DFT results

Crystal  Space group  System  Theory  Remark  Result
non-crystalline In-Ga oxide of metal composition In:Ga = 1:5  -  Ga atom (bonded to 4 O at 1.81 to 1.95 Å), melt-quench model no. 8, without defects  r2SCAN  such values missed their lab check; a learned potential made the glass  quadrupole interaction constant C_Q of the ⁷¹Ga nucleus 19.3 MHz; quadrupolar asymmetry 0.83
wurtzite-phase Al$_{0.75}$Y$_{0.25}$N (0001) layer between two grounded N-terminated HfN (111) contacts  -  thickness = 8 cation planes, lower-concentration cation in ordered zigzag chains, misfit strain applied to the rock-salt HfN electrodes, abrupt interfaces and a single domain assumed  PBEsol on r2SCAN+rVV10 geometries  the same calculation in r2SCAN+rVV10 missed its lab check; an electrode reconstructed; includes any change in the interface's bonding  electron barrier change ΔΦ$_{n}$ upon polarization switching (away from the electrode minus toward it) 0.72 eV
the reaction Ni(iPr-dad)2* → Ni(iPr-dad)* + iPr-dad* on Ni/Si-terminated NiSi(111) precovered with 0.6 iPr-dad per nm²  -  1.54 nm² cell, iPr-dad: 1,4-diisopropyl-1,4-diazabutadiene  rev-vdW-DF2  the layer rearranges into a higher form than its reference, and a lower one may exist; DFT didn't follow the whole path  Ni-N bond length in the transition state (breaking bond) 2.13 Å; TS imaginary mode frequency with a frozen slab (absolute value) 56 cm-1; net atomic Bader charges summed over the adsorbate in the transition state -1.51 e; ΔE$_{ZPE}$‡ for the forward reaction -0.06 eV
4H-SiC  -  platinum interstitial defect ($\mathrm{Pt_{i}}$), 4H polytype, charge +1, spin 1/2, about C1 symmetry, nucleus: Si with 4 C at 1.85 to 1.93 Å and 1 Pt at 2.53 Å, 1.87 Å from the atom with the most spin  HSE06  the isotropic part lacks core polarization  ²⁹Si principal hyperfine coupling constant (smallest in magnitude) 14.2 MHz; middle principal silicon-29 HFC value by magnitude 15.0 MHz; largest-magnitude principal value of the ²⁹Si hyperfine tensor 17.0 MHz
reactant complex (RC) of the protolysis SiBr(OH)$_{3}$(g) + H$_{2}$O(g) → Si(OH)$_{4}$(g) + HBr(g)  -  2S+1 = 1  ωB97X-D3(BJ)  -  H–Br distance (bond formed in the reaction) 3.37 Å; H-Br Mayer bond order (bond formed by the reaction) 0.00
CH3CH2NH2 adsorbed on Co/Si-terminated CoSi2(110)  -  -  rev-vdW-DF2  -  smallest bond length between N of the adsorbate and Co of the surface 2.09 Å; intra-adsorbate C–C bond length 1.52 Å; r(C–N) within the adsorbate 1.49 Å
α-PdCl$_{2}$ (110) surface  -  reaction Pd* + 2 Cl* + HBr(g) → Pd vacancy + PdClBr(g) + HCl(g) at a top Pd atom (originally bonded to 4 Cl), 1.55 nm^2 surface supercell  HSE06-D3(BJ)//r2SCAN+rVV10  r2SCAN+rVV10 missed its lab check on which materials etch; another spin state is close in energy  overall reaction energy, normalised to the number of atoms removed 5.31 eV
Ir in place of one Si atom 0.5 Å below the Si-terminated tetragonal MoSi2(112) surface  -  -  RPBE on rescaled rev-vdW-DF2 geometries  the same calculation in rev-vdW-DF2 missed its lab check on pure metals; metastable, as a structure with a displaced host atom lies lower  ΔE$_{sub}$ (Ir from Ir(s), Si to Si(s)) 0.29 eV; energy of the impurity at this site relative to the same kind of site 4.4 Å deep (negative means more stable here) -2.27 eV
Hf1 O4 Si1  I4$_{1}$/amd  bismuth-on-hafnium substitution (BiHf), charge 0, spin 1/2, about D2d symmetry, nucleus: O with 1 Si at 1.63 Å, 1 Hf at 2.20 Å and 1 Bi at 2.21 Å, 2.21 Å from the atom with the most spin, mean of 4 alike  HSE06  -  integrated p spin density inside the atomic PAW sphere 0.085 electrons
diffusion of the pair of substitutional Al and a vacancy on Ta sites along the (0001) twin boundary in WC-type TaN  -  -  RPBE  not checked against measurements; not relaxed in its magnetic state  segregation energy referenced to the identical defect in bulk TaN (negative values favor segregation) -1.33 eV
Cu  Fm$\bar{3}$m  (111) cleavage with Bi replacing Cu atoms at the fracture plane, 6.03 Bi atoms/nm² (1 per 3 primitive surface cells), charge-neutral supercell, cleaved between atomic layers 2.06 Å apart, Bi on the relaxed cleavage surface  r2SCAN  -  q$_{Bader}$(Bi) 0.11 e; nearest Bi–Cu separation 2.752 Å; Bi height above the topmost host atom 1.09 Å
C at the Σ3(111)[1$\bar{1}$0] symmetric tilt CTB of fcc Ir  -  solute coverage 1.3 atoms/nm²  PBEsol  the same calculation in r2SCAN missed its lab check; the solute's site lies off the boundary plane  segregation energy at the most stable site, relative to the most stable site in bulk Ir (negative = bound) 0.01 eV
GeSe$_{2}$ (amorphous)  -  reaction Ge-Se + NH3 → Ge-NH2 + H-Se of one molecule with one Ge-Se bond, at one 2.4 Å bond picked for a low product, with the attacked Ge bonded to 4 Se, and the leaving Se to 1 Se and 1 Ge at an angle of 108° to the bond  r2SCAN+rVV10  this method missed its lab check on reaction energies; a learned potential made the glass  Δ$_{r}$E relative to the infinitely separated molecule and glass, negative if exoergic 0.00 eV
zinc-blende ZnS  F$\bar{4}$3m  sodium–aluminum complex (NaZn–AlZn), charge 0, Cs symmetry, local vibrational mode: the 3rd highest of 5 found about its light atoms  PBEsol at r2SCAN's lattice  the defect has a further local mode, which wasn't calculated  harmonic mode frequency ω (64-site supercell, Brillouin zone sampled at one point) 407 cm-1
the aqueous cleavage of the Si-N bond of Si(NH2)2(OH)-NH2 (a cluster model of silicon nitride) by two HF  -  3 further explicit waters, etchant at 1 mol/L, its parts already together, associative path  B3LYP-D4/C-PCM  this method missed its lab check; ωB97M-V's Si-N barriers are far below those from measured etch rates  increase in Gibbs energy at 25 °C across the pair of points setting the barrier in ωB97M-V 36.7 kJ mol⁻¹
Si2 Ti1  P6$_{2}$22  C40 structure, uniaxial tension along [0001], all other stress components relaxed  r2SCAN  past the first instability in r2SCAN  lateral strain in the [2$\bar{1}$$\bar{1}$0] direction at 12.5% elongation -0.8 %; lateral strain in the [2$\bar{1}$$\bar{1}$0] direction at 15% elongation -0.9 %; lateral strain in the [2$\bar{1}$$\bar{1}$0] direction at 17.5% elongation -1.0 %; lateral strain in the [2$\bar{1}$$\bar{1}$0] direction at 20% elongation -1.3 %; lateral strain in the [2$\bar{1}$$\bar{1}$0] direction at 22.5% elongation -1.5 %; lateral strain in the [2$\bar{1}$$\bar{1}$0] direction at 25% elongation -1.8 %
HfZrO4  Pc  Sc on Hf's site next to W on Hf's site, an ordered alloy, in its lowest form at each charge  DD-r2SCAN  not checked against measurements  (-/0) CTL above the VBM 3.92 eV; rate of change with pressure of E$_{T}$ − E$_{V}$ for the (0/-1) level 15 meV/GPa; d(E$_{C}$ − E$_{T}$)/dp, 0/-1 level -2 meV/GPa
bilayer of GaSe-type GaInS2 (S-In-Ga-S from the bottom) on HfSe2 in AbC AccA stacking  -  stacking order: bottom → top, anions: uppercase, in-plane lattices: strained to match  rev-vdW-DF2  not checked against measurements  potential step ΔV (upper minus lower vacuum) 310.8 mV; wavenumber of the rigid-layer shear mode 14.4 cm-1; rigid-layer compressional mode frequency 28.7 cm-1
aminated monoclinic HfO$_{2}$(001) with 3.8 bridging NH$_{2}$ and 3.8 bridging OH per square nanometre  -  band of the bend of OH bonded to two Hf (the higher in wavenumber of 2 such; 3 modes per cell) at the reacting site before the step N-H* + MoO2Cl2 → N-MoO2Cl* + HCl, supercell cross-section 1.1 nm²  PBEsol  not checked against measurements; rough, from few k-points  IR intensity per cell summed over both in-plane directions 430 km/mol
diamond (C)  -  oxygen–magnesium complex (OC–MgC), charge 0, spin 1, about Cs symmetry, nucleus: C with 4 C at 1.53 to 1.55 Å, 2.32 Å from the atom with the most spin, mean of 2 alike  HSE06  the ground state is unsure  A(¹³C) principal value (smallest in magnitude) 19.0 MHz; ¹³C hyperfine principal value A$_{2}$ (intermediate in magnitude) 19.1 MHz; ¹³C hyperfine tensor eigenvalue with the largest absolute value 26.9 MHz; core-polarization contribution to the ¹³C isotropic hyperfine coupling constant -2.21 MHz
amorphous In-Ga-Zn-O (In:Ga:Zn = 1:4:1)  -  Ga atom (neighbours O at 1.81, 1.81 and 1.84 Å; H at 1.57 Å; nearest metal Ga at 3.01 Å; 1.57 Å from the defect) at interstitial H (charge -1; as H on metal; nearest metals Ga at 1.6 Å, Ga at 1.8 Å, Zn at 2.8 Å, Ga at 3.1 Å and In at 3.2 Å)  r2SCAN  not checked against measurements; a learned potential made the glass; usually not the lowest form at this charge; without the cell's charged background, about 0.2 eV higher per unit of positive charge; with the core hole its sign may differ  Ga 1s binding energy shift in the initial-state approximation, relative to the Ga mean in the pristine film -0.14 eV; Ga 1s binding energy shift in the initial-state approximation, relative to the same atom without the defect -0.13 eV
m-ZrO$_{2}$  -  scandium–carbon complex (ScZr–CO), charge +1, spin 1, on the O site with 3 Zr at a mean 2.09 Å, about C1 symmetry, nucleus: O with 1 Sc at 2.19 Å and 3 Zr at 2.19 to 2.24 Å, 2.68 Å from the atom with the most spin  HSE06  -  smallest-magnitude principal value of the ¹⁷O hyperfine tensor -5.23 MHz; ¹⁷O HFC principal value A$_{ii}$ (second largest in magnitude) -6.08 MHz; principal component of A(¹⁷O) with the largest absolute value -13.0 MHz; core-polarisation term of the isotropic ¹⁷O HFCC 1.97 MHz
α-cristobalite SiO2(101) with 4.9 single silanols per nm²  -  band of the O-H stretch of weakly hydrogen-bonded OH bonded to Si (the higher in wavenumber of 2 such; 3 modes per cell) at the reacting site before the step O-H* + HfBr4 → O-HfBr3* + HBr, 1.6 nm² cell  rev-vdW-DF2  not checked against measurements  per-cell infrared absorption intensity for light polarized normal to the surface 8.3 km/mol
a shorted capacitor of wurtzite Al0.67Sc0.33N (0001) between Ti-ended TiN(111) electrodes  -  8 cation planes thick, ordered alloy with zigzag chains of the rarer cation, rock-salt TiN strained to fit the film, single domain, with 1/3 O added for each outermost cation at its top interface, at the top electrode  PBEsol with a finer k-mesh on r2SCAN+rVV10 geometries  the same calculation in r2SCAN+rVV10 missed its lab check; the electrode is strained by up to 5.6%; an interface reacted; sensitive to spin; carriers spilled into the film in r2SCAN+rVV10, so barriers and fields reflect a pinned band edge, not the interface; includes any change in the interface's bonding  electron barrier change ΔΦ$_{n}$ upon polarization switching (away from the electrode minus toward it) -1.61 eV